Calculated properties

crystal, symmetry, case, theory, remark, result
NbPdGe, I4mm, -, HSE06, doubtful: it includes the strain energy of another functional's geometry, E_form -0.4 eV/atom
Li2LaBiS4, P2/m, -, PBEsol, -, E_form -1.3 eV/atom
Cs2Cd2SPo2, C2/m, +2% uniaxial strain parallel to [001], PBEsol, without LO-TO splitting, highest-frequency Γ mode without LO–TO splitting 313 cm⁻¹
RuPtGeSi, Pmc2_1, -, PBEsol+DMFT, -, maximum dynamically screened moment of a d shell in the paramagnetic state 0.000 μ_B; max. d-shell μ_inst 1.419 μ_B; QP mass enhancement 1.056